rhombohedral ordered CsI0.375Br0.625 (#166)
functional: r2SCAN+rVV10
energy spacing of the two uppermost valence bands: 0.00 eV

orthorhombic HoBaLiS3 (#63)
functional: r2SCAN meta-GGA
energy spacing of the two uppermost valence bands: 0.00 eV

triclinic C20H14Br2O2 (#2)
functional: r2SCAN+rVV10
energy spacing of the two uppermost valence bands: 0.09 eV

rhombohedral TcBaLi3N3 (#148)
functional: r2SCAN meta-GGA
energy spacing of the two uppermost valence bands: 0.05 eV

trigonal ZnCuAcP2 (#156)
functional: r2SCAN meta-GGA
energy spacing of the two uppermost valence bands: 0.00 eV

orthorhombic AlScSr2S5 (#36)
functional: r2SCAN meta-GGA
energy spacing of the two uppermost valence bands: 0.00 eV

trigonal CsAlSe2O8 (#147)
functional: r2SCAN meta-GGA
energy spacing of the two uppermost valence bands: 0.00 eV

rhombohedral PbY2At2 (#166)
functional: r2SCAN+rVV10
energy spacing of the two uppermost valence bands: 0.00 eV

Rb2AgAuBr6 (I4/mmm)
functional: r2SCAN+rVV10
energy spacing of the two uppermost valence bands: 0.86 eV

cubic Sc2MgO4 (#227)
functional: r2SCAN meta-GGA
energy spacing of the two uppermost valence bands: 0.00 eV

monoclinic MgSO4·H2O (#15)
functional: r2SCAN meta-GGA
energy spacing of the two uppermost valence bands: 0.01 eV

C-type neodymium sesquioxide
functional: r2SCAN meta-GGA
energy spacing of the two uppermost valence bands: 0.00 eV

orthorhombic C11H18N8O3 (#31)
functional: r2SCAN+rVV10
energy spacing of the two uppermost valence bands: 0.00 eV

orthorhombic ZrZnMgO4 (#74)
functional: r2SCAN meta-GGA
energy spacing of the two uppermost valence bands: 0.00 eV

monoclinic Sn2GaK5 (#11)
functional: r2SCAN meta-GGA
energy spacing of the two uppermost valence bands: 0.00 eV

rhombohedral magnesium thioindate (MgIn2S4) (#166)
functional: r2SCAN+rVV10
energy spacing of the two uppermost valence bands: 0.00 eV

DyVO4 (I41/a)
functional: r2SCAN meta-GGA
energy spacing of the two uppermost valence bands: 0.00 eV

K7BaLu2B15O30 (R32)
functional: r2SCAN meta-GGA
energy spacing of the two uppermost valence bands: 0.00 eV

monoclinic SnNa2F4 (#15)
functional: r2SCAN meta-GGA
energy spacing of the two uppermost valence bands: 0.05 eV

monoclinic PdCaSrO3 (#12)
functional: r2SCAN meta-GGA
energy spacing of the two uppermost valence bands: 0.07 eV

cubic Sr3PBr3 (#214)
functional: r2SCAN+rVV10
energy spacing of the two uppermost valence bands: 0.00 eV

monoclinic C16H13Br2NO (#11)
functional: r2SCAN+rVV10
energy spacing of the two uppermost valence bands: 0.09 eV

C14H20N2S2 (P-1)
functional: r2SCAN+rVV10
energy spacing of the two uppermost valence bands: 0.00 eV

orthorhombic Bi2MgBa2 (#72)
functional: r2SCAN+rVV10
energy spacing of the two uppermost valence bands: 0.00 eV

monoclinic bismuth tungsten oxide (Bi2WO6) (#12)
functional: r2SCAN meta-GGA
energy spacing of the two uppermost valence bands: 0.03 eV

Cs2HgBr2F2 (I4/mmm)
functional: r2SCAN+rVV10
energy spacing of the two uppermost valence bands: 0.51 eV

trigonal HgTlCsBr6 (#149)
functional: r2SCAN+rVV10
energy spacing of the two uppermost valence bands: 0.00 eV

monoclinic Bi2Y2O7 (#8)
functional: r2SCAN meta-GGA
energy spacing of the two uppermost valence bands: 0.28 eV

YZn3N3 (P63/mmc)
functional: r2SCAN meta-GGA
energy spacing of the two uppermost valence bands: 0.00 eV

HfP2S6 (Fdd2)
functional: r2SCAN+rVV10
energy spacing of the two uppermost valence bands: 0.13 eV

triclinic C12H8FN2O2V (#2)
functional: r2SCAN+rVV10
energy spacing of the two uppermost valence bands: 0.08 eV

trigonal tungsten sulfide selenide (WSeS) (#164)
functional: r2SCAN+rVV10
energy spacing of the two uppermost valence bands: 0.00 eV